Calculated properties

According to GGA-PBE, substitutional As on the Ge site in a sheet of Al$_{2}$GeI$_{2}$ (substituted fraction x = 1/7) has a work function of 4.59 eV.
At the GGA-PBEsol level, a (010)-oriented surface of PtPdGe$_{2}$ in Pmc2$_{1}$, No. 26 (12.3 Å thick layer) shows a surface energy of 1.87 J/m².
At the HSE06 level, neutral Al on the P site (next to 3 Al and 1 In) in InAl$_{4}$P$_{3}$As$_{2}$ in R3m, No. 160 (40-atom supercell) (remark: doubtful) shows a theoretical widest gap near the Fermi level of 0.463 eV, a net spin moment of the cell of 0.500 μB and a largest spin moment on one atom of 0.053 μB.
According to MACE-MPA-0 (machine-learned potential), PtPdNi$_{2}$Si$_{3}$Ge in Pm, No. 6 has a volume of 13.9 Å³ per atom.
At the GGA-PBEsol level, the (11-20) surface of AgGaNBr in R3m (8.3 Å film) shows a theoretical band gap of 0.77 eV.
According to GGA-PBEsol, neutral interstitial Sb in CuPt-type GaAs$_{0.5}$Sb$_{0.5}$ (28-atom supercell) has a density of states within about 0.4 eV of the Fermi level of 0.130 states/eV per atom.
At the rev-vdW-DF2 level, a sheet of ScGe2SbSe5 in P3m1 (2 layers) (remark: doubtful) shows a work function of 6.40 eV.
According to GGA-PBEsol, SnGeSi6O16 in Immm has a mean distance from Sn to its 6 nearest neighbours of 1.993 Å.